Computed values

Calculations on an O atom (neighbours Zn at 1.93 Å (which has 4 O), In at 2.02 Å (4 O), In at 2.19 Å (5 O); 3.36 Å from the defect) at an O vacancy (charge +1; the missing O was bonded to 2 In and 1 Ga; nearest metals Ga at 1.8 Å, In at 2.1 Å, Zn at 3.3 Å, In at 3.5 Å and In at 3.7 Å) in amorphous InGaZnO4 of low density (4.75 g/cm³) with HSE06 on r²SCAN geometries (remark: a learned potential made the glass; this form is never the stable one in HSE06) yield a spin-up minus spin-down s-electron count in the atomic PAW sphere of 0.004 electrons and an atomic p spin population (PAW sphere) of 0.062 electrons.